crystal  case  functional  remark  result
clean Co(0001)  N atom (bonded to H and 2 C, and to Co of the surface) of intact adsorbed HNMe2, coverage 1.19 per nm²  PBEsol ΔSCF on r2SCAN+rVV10 geometries  its lab check passed, but had no case like this  EB(N 1s) (EF = 0, calibrated to one experimental line) 399.88 eV
α-cristobalite SiO2(101) with 4.9 single silanols per nm²  N atom (in C8H20HfN2; bonded to 2 C and Hf; one of 2 alike) of the adsorbed product of the step O-Hf(NEt2)3* + H → O-Hf(NEt2)2* + HNEt2 (earlier: Hf(NEt2)4 binds at O-H and loses NEt2 as HNEt2), coverage 0.61 per nm²  r2SCAN ΔSCF on r2SCAN+rVV10 geometries  its lab check passed, but had no case like this; the product may have lower forms  BE(N 1s) relative to E_vac of the surface prior to adsorption (single-line experimental calibration) 402.55 eV
non-crystalline HfO2 carrying 6.7 OH per nm² of surface  N atom (bonded to 2 C and Si, and to Hf of the surface) of intact adsorbed SiH3(NEt2), coverage 0.84 per nm²  HSE06 ΔSCF on r2SCAN+rVV10 geometries  its lab check passed, but had no case like this; one small patch, and a learned potential made the glass  BE(N 1s) relative to E_vac of the surface prior to adsorption (single-line experimental calibration) 403.61 eV
bare β-Si3N4(0001)  N atom (bonded to 2 C and Hf) of intact adsorbed HfCp(NMe2)3, coverage 0.67 per nm²  r2SCAN ΔSCF on r2SCAN+rVV10 geometries  its lab check passed, but had no case like this; the surface is metastable, as it has a lower form; partly dissociated, with a bond stretched by over 18%; at best metastable, as a reacted form is lower  BE(N 1s) relative to E_vac of the surface prior to adsorption (single-line experimental calibration) 403.22 eV; binding energy offset of the nitrogen 1s photoemission peak from the substrate's own peak 0.59 eV; N 1s XPS shift due to initial-state effects, measured from the substrate's own peak 0.46 eV; relaxation contribution to the N 1s chemical shift with respect to the substrate peak 0.13 eV